Relaxed structures from a DFT study of B on Si's site next to interstitial F in SiC (P63mc); 4H polytype, on the quasi-cubic site of Si

They can include metastable forms, forms that only their symmetry keeps from distorting, and reference structures, such as a clean host or a free molecule. Many lattices were held, and may come from another functional. Learned potentials proposed many of the starting structures, and made any amorphous part.

A supercell with the defect (1 B, 80 C, 1 F and 79 Si atoms, charge -1, net moment 1 μB), relaxed in HSE06:
161
Lattice="-6.1558 10.6622 0 7.6948 -2.6655 -10.0772 -12.3116 -5.3311 0" pbc="T T T"
Si 0.033 -5.399 -10.071
Si -7.681 -2.683 -10.074
Si 4.651 -2.6 -10.074
Si -6.202 -0.043 -10.057
Si -3.126 0.052 -10.075
Si -7.711 2.643 -10.059
Si 1.606 2.66 -10.074
Si 3.076 5.323 -10.072
B -4.98 2.413 -9.872
C -6.157 -5.329 -8.186
C -3.08 -5.334 -8.188
C -7.705 -2.685 -8.179
C -4.62 -2.666 -8.187
C -1.538 -2.665 -8.194
C 1.535 -2.67 -8.194
C 4.612 -2.657 -8.181
C -9.249 -0.012 -8.175
C -6.204 -0.035 -8.165
C -3.089 0.001 -8.193
C -0.007 0.002 -8.195
C 3.075 -0.007 -8.183
C -7.741 2.642 -8.168
C -4.77 2.58 -8.168
C -10.789 2.665 -8.185
C -1.558 2.677 -8.222
C 1.541 2.658 -8.181
C -6.163 5.324 -8.192
C -3.086 5.312 -8.221
C -0.003 5.333 -8.195
Si -4.622 -6.221 -7.556
Si -6.159 -3.558 -7.552
Si -3.077 -3.553 -7.569
Si -0.003 -3.564 -7.567
Si -4.635 -0.88 -7.569
Si -1.55 -0.884 -7.569
Si 1.533 -0.892 -7.56
Si -3.142 1.785 -7.602
Si -0.019 1.781 -7.571
Si -7.697 4.423 -7.569
Si -4.648 4.383 -7.603
Si -1.547 4.441 -7.579
Si 1.527 4.435 -7.555
Si -3.086 7.095 -7.568
Si -0.01 7.109 -7.556
Si -7.719 -0.916 -7.536
Si 4.617 -0.886 -7.543
Si -6.229 1.733 -7.503
Si -9.264 1.768 -7.542
Si 3.072 1.764 -7.544
C -6.155 -3.554 -5.657
C -3.074 -3.551 -5.68
C -10.781 -0.893 -5.658
C -4.622 -0.868 -5.684
C -1.541 -0.886 -5.671
C 1.54 -0.89 -5.66
C -12.318 1.778 -5.657
C -3.087 1.787 -5.689
C -0.007 1.778 -5.671
C -10.771 4.442 -5.661
C -7.682 4.428 -5.683
C -4.614 4.43 -5.69
C -1.54 4.445 -5.677
C -6.156 7.104 -5.671
C -3.079 7.105 -5.669
C -7.686 -6.215 -5.642
C -9.237 -3.563 -5.648
C -7.71 -0.908 -5.637
C -9.256 1.772 -5.641
C -6.192 1.756 -5.62
Si -4.612 -2.637 -5.078
Si -3.08 0.016 -5.057
Si -4.63 2.659 -5.052
Si -1.548 2.67 -5.055
Si -9.209 5.324 -5.076
Si -6.146 5.322 -5.057
Si -3.081 5.324 -5.054
Si -9.229 -5.335 -5.018
Si -6.14 -5.325 -5.009
Si -7.696 -2.684 -5.012
Si -1.537 -2.663 -5.048
Si -9.244 -0.007 -5.024
Si -6.167 -0.01 -5.023
Si -0.001 0.002 -5.044
Si -13.852 2.666 -5.026
Si -10.788 2.672 -5.016
Si -7.71 2.661 -5.024
Si 1.534 2.662 -5.036
Si -0.005 5.332 -5.039
Si -4.618 7.992 -5.043
C -4.604 -2.605 -3.224
C -3.066 0.021 -3.166
C 0.01 0.005 -3.152
C -4.615 2.667 -3.156
C -1.533 2.676 -3.16
C -9.179 5.317 -3.22
C -6.135 5.328 -3.166
C -3.07 5.33 -3.16
C -7.683 8.005 -3.158
C -4.613 7.993 -3.152
C -9.215 -5.336 -3.127
C -10.768 -2.667 -3.146
C -7.688 -2.69 -3.116
C -12.308 0.005 -3.149
C -9.235 -0.003 -3.137
C -6.155 -0.003 -3.138
C -13.847 2.673 -3.137
C -10.789 2.679 -3.12
C -7.7 2.669 -3.139
C -12.26 5.353 -3.102
Si -10.661 6.289 -2.623
Si -10.759 -4.444 -2.512
Si -12.304 -1.771 -2.521
Si -9.223 -1.785 -2.507
Si -6.143 -1.782 -2.525
Si -3.061 -1.756 -2.529
Si -13.847 0.891 -2.515
Si -10.772 0.899 -2.508
Si -7.693 0.891 -2.517
Si -4.61 0.892 -2.524
Si -1.529 0.904 -2.526
Si -15.39 3.548 -2.505
Si -9.236 3.571 -2.526
Si -6.151 3.557 -2.524
Si -3.074 3.555 -2.526
Si -7.668 6.226 -2.529
Si -4.603 6.216 -2.524
Si -6.146 8.89 -2.522
Si -7.657 -4.473 -2.44
Si -12.326 3.583 -2.442
C -10.103 6.641 -0.946
C -10.77 -4.441 -0.617
C -12.292 -1.763 -0.623
C -9.207 -1.795 -0.616
C -6.134 -1.792 -0.631
C -2.997 -1.655 -0.631
C -13.853 0.859 -0.62
C -10.768 0.912 -0.617
C -7.692 0.895 -0.624
C -4.612 0.894 -0.625
C -1.51 0.931 -0.627
C -15.412 3.535 -0.612
C -3.075 3.546 -0.625
C -9.247 3.598 -0.633
C -6.148 3.553 -0.624
C -7.549 6.234 -0.633
C -4.572 6.214 -0.624
C -6.134 8.902 -0.626
C -12.43 3.557 -0.539
C -13.822 6.111 -0.533
Si -12.306 -5.321 -0.001
Si -10.76 -2.667 -0.001
Si -13.833 -2.645 -0.002
Si -12.301 0.009 -0.001
Si -9.229 -0.001 -0.005
Si -6.154 -0.006 -0.008
Si -7.708 2.679 -0.01
Si -4.618 2.661 -0.001
Si -9.107 5.391 -0.045
F -11.407 5.597 -0.037
Si -7.664 8.017 -0.016
Si -10.675 8.102 -0.036
